monoclinic uranium(V) oxide (U$_2$O$_5$) [C2/c, #15] by r²SCAN+U -> distance to the next valence band of its spin 0.00 eV, distance to the valence top of the other spin 0.15 eV
RbAg2FeF8 [P-1] by r²SCAN+U -> distance to the next valence band of its spin 0.06 eV
hexagonal La3MnInS7 [P63, no. 173] by r2SCAN meta-GGA -> distance to the next valence band of its spin 0.00 eV
monoclinic Ba$_2$BiCmO$_6$ [P2$_1$/c, #14] by r2SCAN meta-GGA -> distance to the next valence band of its spin 0.00 eV
RbCuF3 [P4/mbm] by r2SCAN meta-GGA -> distance to the next valence band of its spin 0.00 eV
monoclinic Cs$_2$Mn(SeO$_4$)$_2$·6H$_2$O [P2$_1$/c, #14] by r²SCAN+U -> distance to the next valence band of its spin 0.00 eV, distance to the valence top of the other spin 1.67 eV
monoclinic Li$_3$FeO$_4$ [P2/c, #13] by r²SCAN+U -> distance to the next valence band of its spin 0.08 eV
monoclinic FeCr(PO$_4$)$_2$ [P2$_1$/m, #11] by r²SCAN+U -> distance to the next valence band of its spin 0.00 eV
monoclinic TlCrF$_4$ [C2/c, #15] by r²SCAN+U -> distance to the next valence band of its spin 0.01 eV
monoclinic CaPd$_3$F$_9$ [Cc, #9] by r2SCAN meta-GGA -> distance to the next valence band of its spin 0.06 eV
EuNpO3 [Pnma] by r2SCAN meta-GGA -> distance to the next valence band of its spin 0.00 eV
Cs3Na2PuBr9 [P-3m1] by r²SCAN+rVV10 -> distance to the next valence band of its spin 0.00 eV
α-quartz-type ferric orthophosphate by r²SCAN+U -> distance to the next valence band of its spin 0.05 eV
monoclinic CaFe$_2$Cl$_8$ [C2/c, #15] by r²SCAN+U+rVV10 -> distance to the next valence band of its spin 0.02 eV
monoclinic Rb$_2$TlFeF$_6$ [P2$_1$/c, #14] by r²SCAN+U -> distance to the next valence band of its spin 0.00 eV
Ba2CaGaTe5 [Cmc21] by r²SCAN+rVV10 -> distance to the next valence band of its spin 0.00 eV